First-principles data

HSE06 predicts that Ga-site Sb (SbGa) in zinc-blende gallium arsenide (F-43m, no. 216) (uncharged) (remark: rough, as its electronic state depends on the k-points; the force constants are rough) has an on-site force constant of Sb (softest direction) of 8.5 eV/Å², an on-site force constant of Sb (intermediate direction) of 8.8 eV/Å² and an on-site force constant of Sb (stiffest direction) of 8.8 eV/Å².
PBEsol predicts that In-site Sb (SbIn) in zinc-blende indium arsenide (F-43m, no. 216) (charge state +2) (remark: the host's gap nearly or wholly closes in this functional) has an on-site force constant of Sb (in any direction) of 9.4 eV/Å².
r2SCAN predicts that B-site Sb (SbB) in cubic boron nitride (F-43m, no. 216) (charge state +2) has an on-site force constant of Sb (in any direction) of 55.3 eV/Å².
r2SCAN gives Sn-site Sb (SbSn) in tetragonal rutile tin dioxide (charge state +1) an on-site force constant of Sb (softest direction) of 28.9 eV/Å², an on-site force constant of Sb (intermediate direction) of 33.2 eV/Å² and an on-site force constant of Sb (stiffest direction) of 43.0 eV/Å².
PBEsol gives Si-site Sb (SbSi) in zinc-blende GeSi (ordered structure, +1 charge state) an on-site force constant of Sb (in any direction) of 11.2 eV/Å².
HSE06 gives Ga-site Sb (SbGa) in zinc-blende gallium phosphide (charge state +2) an on-site force constant of Sb (in any direction) of 14.4 eV/Å².
HSE06 predicts that P-site Sb (SbP) in zinc-blende indium phosphide (uncharged) has an on-site force constant of Sb (in any direction) of 10.7 eV/Å².
PBEsol gives B-site Sb (SbB) in zinc-blende boron phosphide (F-43m, no. 216) (defect charge +1, spin magnetic moment 1 μ_B) (remark: from a small supercell, whose images affect the defect strongly) an on-site force constant of Sb (softest direction) of 20.7 eV/Å², an on-site force constant of Sb (intermediate direction) of 20.7 eV/Å² and an on-site force constant of Sb (stiffest direction) of 20.9 eV/Å².